Simulation summary

crystal & symmetry & measured & theory & energy of formation [eV/atom] \\
\hline
KCrF₆ & R-3, #148 & - & r2SCAN+U & -2.61 \\
NaLiMnCl₄ & Imma, #74 & - & r2SCAN+U & -1.88 \\
KHfH2Cl8 & P-1 & - & r2SCAN+rVV10 & -1.47 \\
Hf₇As₄ & C2/m, #12 & - & r²SCAN & -0.95 \\
NaCaTlPb & F-43m, #216 & - & r²SCAN & -0.42 \\
barite-type barium chromate(VI) & - & formation enthalpy -1446 kJ/mol, or -2.4978 eV/atom (298 K) & r²SCAN & -2.58 \\
Ba₆Gd₂W₃O₁₈ & R-3m, #166 & - & r²SCAN & -3.10 \\
Rb2MgZr2Te6 & C2/m & - & r2SCAN+rVV10 & -1.13 \\
ZrRh3In2 & P4/mmm & - & r²SCAN & -0.68 \\
Na₃CrH₇ & Cm, #8 & - & r²SCAN & -0.20 \\
BaBiAlS₄ & P2₁/m, #11 & - & r2SCAN+rVV10 & -1.35 \\
Ni₄Zn & I4/m, #87 & - & r²SCAN & -0.08 \\
CsNpTeSe & R3m & - & r2SCAN+rVV10 & -1.59 \\
K₂SiS₃ (potassium metathiosilicate) & P-1, #2 & - & r2SCAN+rVV10 & -1.31 \\
Ca₃Au₂Al₃ & Pnma, #62 & - & r²SCAN & -0.57 \\
Ta14NbIr & Cmmm & - & r²SCAN & -0.13 \\
C₄H₄BrCsN₂O₃ & P2₁/c, #14 & - & r2SCAN+rVV10 & -0.80 \\
CaEuH₂Br₂ & P4mm, #99 & - & r²SCAN & -1.54 \\
Li₃Sr₂Br₇ & Cmc2₁, #36 & - & r2SCAN+rVV10 & -2.01 \\
K2TeSe4 & C2/m & - & r2SCAN+rVV10 & -0.74 \\
Mg14CoMnO16 & Pmmm & - & r2SCAN+U & -2.86 \\
N₃H (azoimide) & Cc, #9 & - & r2SCAN+rVV10 & 0.40 \\
amarantite (Fe₂O(SO₄)₂·7H₂O) & - & - & r2SCAN+U+rVV10 & -1.30 \\
ZnIn₆Bi & C2/m, #12 & - & r²SCAN & 0.06 \\
BaBe₂SnCl₈ & R-3, #148 & - & r2SCAN+rVV10 & -1.90 \\
FeAgZn₂ & P4/mmm, #123 & - & r²SCAN & 0.01 \\
Sc4AsS3 & Cmmm & - & r²SCAN & -1.99 \\
Mg6AuIn2 & P-62m & - & r²SCAN & -0.27 \\
C₁₃H₁₉ClO₃ & P2₁, #4 & - & r2SCAN+rVV10 & -0.25 \\
Hf₂Se₃ & P2₁/m, #11 & - & r²SCAN & -1.43 \\
NaZn(CO₃)₂ & R-3, #148 & - & r²SCAN & -1.51 \\
Na₂CePuSe₄ & P2/m, #10 & - & r2SCAN+rVV10 & -1.86 \\